Calculated properties

RPBE//r²SCAN+rVV10 gives the reaction H* + H* → H2(g) (recombinative desorption) at two bonded surface atoms (Ga-H and Sb-H) on otherwise uncovered (110) surface of GaSb (surface supercell of 1.58 nm²) (remark: not checked against measurements) an energy of reaction to the separated products of -0.33 eV, a surface reaction energy excluding product desorption of -0.27 eV and an energy required to desorb the gaseous product of -0.06 eV.
r²SCAN+rVV10 predicts that the etch step F2(g) → 2 F (together on 1 S) (F2 breaking its F-F bond) on monolayer WS2 (in-plane cell area of 1.39 nm²) (remark: its k-points omit Γ, so the gap may be too wide) has a vacuum-referenced highest occupied eigenvalue of the slab prior to the step of -6.01 eV and a slab conduction band minimum (CBM) including surface states, relative to vacuum, before reaction of -3.90 eV.
G0W0@ωB97X-D3(BJ)//ωB97X-D3(BJ) gives gaseous OsOCl (name: chlorooxoosmium) (remark: not checked against measurements) a negative of the energy of occupied level 7 relative to vacuum, counted from the highest, degenerate levels grouped of 13.3 eV, a negative of the energy of occupied level 8 relative to vacuum, counted from the highest, degenerate levels grouped of 13.7 eV, a negative of the energy of occupied level 9 relative to vacuum, counted from the highest, degenerate levels grouped of 14.7 eV, a negative of the energy of occupied level 10 relative to vacuum, counted from the highest, degenerate levels grouped of 15.2 eV, a negative of the energy of occupied level 11 relative to vacuum, counted from the highest, degenerate levels grouped of 16.0 eV and a negative of the energy of occupied level 12 relative to vacuum, counted from the highest, degenerate levels grouped of 25.5 eV.
r²SCAN+rVV10 predicts that an N atom (in C8H24HfN4; bonded to 2 C and Hf, and to Si of the surface) of reacted Hf(NMe2)4 (turned into C8H24ClHfN4 (with Cl from the slab, on Si)) on Si0.5Ge0.5(100)(2×1) surface with one chlorine atom bonded to each end of every dimer (adsorbate coverage of 0.82 per nm²) (remark: one random arrangement of the alloy; other products may be lower) has a N-C bond length (min) of 1.48 angstrom, a longest N-C bond distance of 1.49 angstrom, a bond distance R(N–Hf) of 2.54 angstrom, a d(N–Si_surf) of 1.82 angstrom and a height along the surface normal, measured from the adsorbate-free slab's topmost heavy atom of -0.4 angstrom.
HSE06 gives F on O's site next to Sc on Hf's site in monoclinic HfO2 [P21/c] (in its lowest form at each charge) (remark: not checked against measurements) an Ω_rel at q = 0 of 0.1 Å3, a strain derivative of the formation energy in charge state 0 under tensile biaxial strain in the (001) plane of 3 meV/% and a dE_f/dε (uniaxial stress ∥ [100], tensile ε > 0, q = 0) of -9 meV/%.
transition-state theory on RPBE//r²SCAN+rVV10 predicts that the etch step I2(g) → I (on a further Si) + I (on a further Si), with the surface's Si-Si parted, and Si-H formed (the first reaction of I2 near the Si-Si back bond of (*Si)3SiI) on H-covered Si(111) with one adatom bound to each topmost Si (in-plane cell area of 1.15 nm²) (remark: r2SCAN+rVV10 missed its lab check on barriers; another bond may react more easily; this method's largest rise lies between other states) has a log10 of the reaction rate per free site in s⁻¹ from the gas phase at 1 Torr and 25 °C of -19.4, a log10 of the reaction rate per free site in s⁻¹ from the gas phase at 1 Torr and 250 °C of -10.0 and a log10 of the reaction rate per free site in s⁻¹ from the gas phase at 1 Torr and 600 °C of -4.9.
HSE06 predicts that oxygen interstitial close to the amorphous HfO2/amorphous InGaZnO4 interface (layer: amorphous HfO2, distance from interface 2: 5.5 Å, bonded atoms: 2 Hf + 1 O (charge +2), 3 Hf (charge -2)) (remark: one site in one model; a metastable level; the defect moves or rebonds away from this site; its depth differs with its charge; this method missed its lab check; includes rebonding) has a mass-weighted atomic displacement on charge capture or emission, ΔQ (+2/+1) of 12.1 amu^½ Å.
HSE06 on r²SCAN geometries gives an O atom (bonded to 4 In at 2.14 to 2.28 Å) in amorphous In-Ga-Zn-O (In:Ga:Zn = 10:1:1) (pristine structure from quench run 6) (remark: such values missed their lab check; a learned potential made the glass) a ¹⁷O quadrupolar coupling constant C_Q of 3.77 MHz.
r²SCAN+rVV10 gives a free-standing ZrO2 slab (parent phase: monoclinic P21/c, orientation: (-111), cation layers: 6) (with 2 H2O taken up on each face, doped with 1 Si for Zr per 44 Å² cell, dopants in the outermost cation layer) (remark: this method missed its lab check; includes a lasting rearrangement of the host) a segregation energy, E(Si at this site) − E(Si at slab center) of -1.335 eV per Si.
HSE06 gives interstitial H near the interface of HfSiO4 on Si(001) (0.1 Å into the amorphous HfSiO4 from interface 2, the lower (001) face of Si against HfSiO4, bonded to 2 Si at charge +1, bonded to 1 Si at charge -1) (remark: one site in one model; this method missed its lab check) a U_eff = E(q+1) + E(q−1) − 2E(q) at q = 0 of -0.09 eV.
ωB97M-V//ωB97X-D3(BJ) gives the reaction Mo(C3H5)(C5H5)(CO)2 + SiH2Cl2 → MoH(C5H5)(CO)2 + SiHCl2CH2CHCH2 in the gas phase an Eckart tunneling correction factor for the highest transition state at 100 °C of 1.1, an Eckart tunneling correction factor for the highest transition state at 200 °C of 1, an Eckart tunneling correction factor for the highest transition state at 300 °C of 1 and an Eckart tunneling correction factor for the highest transition state at 400 °C of 1.
harmonic transition-state theory on r²SCAN+rVV10//rev-vdW-DF2 predicts that dissociation of adsorbed Si3H8 into adsorbed SiH3SiH2 and SiH3 on the Si-terminated (112) surface of tetragonal MoSi2 carrying 6.5 Br atoms per nm² (A = 1.24 nm²) (remark: the same calculation in rev-vdW-DF2 missed its lab check on clean surfaces' barriers; the surface itself rearranges; the layer has a lower arrangement that the search missed; the barrier may be too high, as the path starts above the reactants' lowest state; the layer rearranges into a higher form than its reference, and a lower one may exist) has a log10 k_f(200 °C) in s⁻¹ of -8.5, a log10 k_f(300 °C) in s⁻¹ of -5.1 and a log10 k_f(400 °C) in s⁻¹ of -2.7.
HSE06 (partly with r²SCAN force constants) + T-matrix and Boltzmann transport predicts that C replacing O (CO) in monoclinic gallia (3-coordinated O site (2 tetrahedral Ga neighbours), q = -1, spin-polarized with 1 unpaired electron, phonon–free-carrier scattering excluded, N_defect = 1×10²⁰ cm⁻³) (remark: the same calculation in r2SCAN missed its lab check on dopants that give free carriers; the defect's scattering is probably a little low; leaves out scattering by the defect's spin or reorientation; the longest shear waves are probably too slow) has an average phonon-defect scattering rate at 1 THz of 0.086 ns⁻¹.
DD-PBE0 on HSE06 geometries predicts that the H-Ge pair (H_{i}–Ge_{Y}) in cubic yttrium(III) oxide [Ia-3] (charge state -1, total spin 1/2, Y site with CN = 6 (avg. Y–O 2.28 Å), point group ≈ C1) (remark: this charge is never the stable one) has an integrated spin density summed over all Ge sites of 0.45 electrons, an integrated spin density summed over all H sites of 0.14 electrons, an integrated spin density summed over all O sites of 0.28 electrons and an integrated spin density summed over all Y sites of 0.12 electrons.
RPBE on rescaled r²SCAN geometries predicts that O trapped at a vacancy of C in Ti2CN [I41/amd] (O next to 6 Ti, one N atom moved from its own site to a site of C, including the vacancy's formation, O taken from H2O with release of H2, removed C referred to the pure element) (remark: not checked against measurements) has a solution energy E_sol excluding zero-point energy of -0.79 eV and a ZPE-corrected solution energy (ZPE from r2SCAN) of -1.01 eV.
GGA-PBEsol predicts that the A step (close-packed, with a square microfacet) on the (111) surface of cubic platinum (Pt) [Fm-3m] (7-fold coordinated Pt atom (neighbors within 3.32 Å) on the stepped (223) surface with 11.2 Å wide terraces and unreconstructed single-layer steps) has an outward relaxation perpendicular to the vicinal surface relative to the bulk-terminated position of -0.19 angstrom, an average bond length change relative to bulk of -2.1 % and an ε_d − E_F (occupied states only) of -2.59 eV.
PBE0-D3(BJ)//ωB97X-D3(BJ) predicts that the gas-phase protolysis Ti(CH3)2Cp2 + HCl → Ti(CH3)Cp2Cl + CH4 (remark: the same calculation in ωB97M-V missed its lab check on activation energies) has an enthalpic barrier at 298 K from infinitely separated reactants along the singlet reaction path of -3.8 kJ/mol.
r²SCAN on HSE06 geometries predicts that the vacancy-Ga pair (VAs–GaAs) in cubic gallium monoarsenide (charge 0, spin 1/2, about C1 symmetry, nucleus: Ga with 3 As at 2.50 to 2.63 Å and 1 Ga at 2.80 Å, 5.2 Å from the atom with the most spin) (remark: the isotropic part lacks core polarization; in a test radical the isotropic part was over 25% off the all-electron value) has a ⁶⁹Ga isotropic hyperfine coupling of -51.3 MHz and a dipolar hyperfine coupling T(⁶⁹Ga) (A∥ = A_iso + 2T) of -1.24 MHz.
HSE06 predicts that a Ga vacancy near the interface of pseudomorphic In0.5Ga0.5As on InP(001) (8.1 Å into the In0.5Ga0.5As from interface 1, at a site bonded to 4 As) (remark: one site in one model; the defect moves or rebonds away from this site; this method missed its lab check) has an isotropic 69Ga hyperfine parameter at the most spin-polarized atom in charge state 0 of 2038.9 MHz.
HSE06 predicts that P on Si's site next to S on O's site in α-quartz SiO2 [P3221] (in its lowest form at each charge) (remark: not checked against measurements) has a charge-state +1 relaxation volume, Fermi level pinned to the valence band edge of 7.4 Å3, a V_rel (q = +1, E_F = CBM) of 24.2 Å3, a sensitivity of the defect formation energy to biaxial tensile strain in the (001) plane, charge state +1, electron chemical potential at the VBM of -27 meV/%, a rate of change of the formation energy with uniaxial-stress tensile strain along [100], q = +1, Fermi energy at the valence band edge, lowest value over orientations of -33 meV/% and a maximum strain derivative of the defect formation energy over orientations, uniaxial tension along [100], charge state +1, Fermi level at the VBM of 14 meV/%.
r²SCAN-D4/SMD//B3LYP-D4 with 12 explicit outer waters predicts that the formation of neutral [Co(C4H3O6)(H2O)3] plus H2O and H⁺ from the [Co(C4H4O6)(H2O)4]⁺ cation in water (ligand, in any protonation state: L-tartrate) (remark: the same calculation in ωB97M-V/SMD missed its lab check; the method's mean absolute error on like measurements is 2.6 log units) has a pK_a at 25 °C of 0.7.
r²SCAN predicts that an In atom (bonded to 5 O; 3.80 Å from the defect) at an O vacancy with one H 2.3 Å away (charge -1; as H on metal; the missing O was bonded to 2 In and 2 Zn; the metals nearest to the vacant site are Zn at 1.6 Å, In at 1.8 Å, Zn at 1.9 Å, In at 2.3 Å and Ga at 3.4 Å) in amorphous InGaZnO4 quenched at 270 K/ps (remark: not checked against measurements; a learned potential made the glass; it may ionize in a larger cell; metals trap two of the electrons, and in HSE06 such forms are almost never as stable as charge +1; without the cell's charged background, about 0.2 eV higher per unit of positive charge; with the core hole its sign may differ) has a ΔE_B(In 1s, initial state) with respect to the pristine-film In average of 0.40 eV and an initial-state In 1s core-level binding energy shift relative to the same atom in the defect-free structure of -0.01 eV.
optB88-vdW//rev-vdW-DF2 gives the reaction cyclo[CCHCHCHCH]* → CHCHCHCCH* on Co/Si-terminated CoSi2(110) (remark: not checked against measurements) an energy of reaction with all species adsorbed separately of -0.43 eV.
rev-vdW-DF2 predicts that adsorbed AlH(CH3) on the aluminum-terminated (110) surface of Al3Ti already bearing 8.6 CH3 per square nanometer (A = 1.4 nm²) (remark: the surface itself rearranges; the layer rearranges into a lower form than its reference; an adsorbed state may be short-lived; the layer has a lower arrangement that the search missed; the layer is metastable) has a shortest Al-Al bond length at the adsorbate/surface interface of 2.61 angstrom, a nearest surface Ti distance from adsorbate Al of 2.67 angstrom, a nearest surface Ti distance from adsorbate H of 1.80 angstrom, an Al–C bond length in the adsorbate of 1.98 angstrom, a C–H bond length in the adsorbate of 1.10 angstrom and an Al–H bond length in the adsorbate of 1.81 angstrom.
DD-PBE0 on r²SCAN geometries predicts that an Ge atom inserted into amorphous Zr2Al2O7 (charge: +2, configurational average over supercells) (remark: not checked against measurements; a learned potential made the glass; a lower path may be missing) has a migration barrier over 10 Å from the lowest-energy site of 2.94 eV.
r²SCAN+rVV10 predicts that a 4-atom Pt cluster on bare TiC(100) (lowest form found, unreacted with the surface) (remark: this method missed its lab check) has a −E_form per atom of the adsorbed cluster, relative to isolated adatoms (positive = stable) of 0.52 eV, an energy required to detach a single atom from the cluster onto the bare surface as an isolated adatom of 0.69 eV, an E_form per atom (vs. bulk metal) of 0.74 eV, an E_b = (E_slab + n E_atom − E_cluster/slab)/n of 5.37 eV and a dissociation energy into adsorbed 2-atom and 2-atom clusters of 0.97 eV.
DD-r²SCAN predicts that the H-Sc pair (H_{i}–Sc_{Si}) in 4H-carborundum [P6_3mc] (quasi-cubic (k) Si site, total magnetic moment 1 μB for q = -1 and 0 μB for q = -2, metastable configuration for q = -1) (remark: one charge is never the lowest (negative U); such values missed their lab check) has a vertical luminescence energy for conduction-band electron capture, initial defect charge -1 of 1.34 eV, a vertical optical ionization energy, electron to the conduction band, initial charge state -2 of 2.50 eV, a vertical emission energy for recombination of a valence band hole with the defect in charge state -2 of 1.00 eV and an optical ionization energy (vertical) for hole detrapping from charge -1 of 2.16 eV.
r²SCAN gives a near-interface V_N–H defect in the Al2O3/GaN(0001) stack (6.2 Å from the Al2O3/N-face GaN(000-1) interface (interface 2), on the GaN side) (remark: one site in one model; not checked against measurements) an energy required to remove the H atom to a free neutral atom at fixed defect charge +1 of 1.41 eV, an energy required to remove the H atom to a free neutral atom at fixed defect charge 0 of 2.34 eV and a BE w.r.t. free H atom (positive = bound, E_F at GaN CB edge) of 2.34 eV.
TASK on r²SCAN geometries predicts that Bi-doped Si3Ge (P-4m2, 1.56% of Ge sites substituted, 1.9×10²⁰ cm⁻³) (periodically doped ordered alloy, neutral impurities, r2SCAN cell parameters from before doping, excluding SOC) (remark: not checked against measurements) has a v_doped/v_undoped (band velocity at the Fermi surface, supercell folding corrected) of 1, a Bloch spectral weight of the unfolded band at the Fermi level E_F of 72 %, a Bi-projected weight of the band at E_F of 6.2 % and a host band weight on the substitution site before doping (at the Fermi surface) of 0.6 %.
rev-vdW-DF2//r²SCAN+rVV10 predicts that the etch step CHF3(g) → CHF2 (on 1 O and 1 Ti) + F (on 1 Ti) (CHF3 breaking its C-F bond) on SrTiO3(001) (tetragonal phase, TiO2 termination, no adsorbates) (cell area 1.21 nm²) (remark: not checked against measurements) has an intrinsic activation energy (relative to the adsorbed reactant) of 1.30 eV, an E_TS relative to the separated reactants of 0.84 eV, a transition-state energy relative to the final state, E_TS − E_FS of 2.95 eV and an overall barrier (largest rise from any state to a later one) of 1.30 eV.
transition-state theory with Eckart tunneling on ωB97M-V//ωB97X-D3(BJ) gives the gas-phase ligand-exchange reaction RuOF4 + Al(CH3)2Cl → RuOClF3 + Al(CH3)2F (remark: not checked against measurements; overstated, as the saddle lies below the reactants) a high-pressure-limit log₁₀(reaction efficiency per collision) at 100 °C of -0.6, a high-pressure-limit log₁₀(reaction efficiency per collision) at 200 °C of -1.6, a high-pressure-limit log₁₀(reaction efficiency per collision) at 300 °C of -2.2 and a high-pressure-limit log₁₀(reaction efficiency per collision) at 400 °C of -2.7.
r²SCAN+rVV10 gives an S atom (bonded to 4 F, and to 2 Si of the surface) of intact adsorbed SF4 on pristine (010) facet of Pnma NiSi (smallest lattice constant b) (adsorbate coverage of 0.89 per nm²) (remark: the thin slab distorts; the surface is metastable, as it has a lower form; at best metastable, as a reacted form is lower) a S-F bond length (min) of 1.63 angstrom, a longest S-F bond distance of 1.87 angstrom, a smallest r(S–Si) to a substrate atom of 2.43 angstrom, a longest S–Si(surf) bond length of 2.48 angstrom and a height along the surface normal, measured from the adsorbate-free slab's topmost heavy atom of 1.8 angstrom.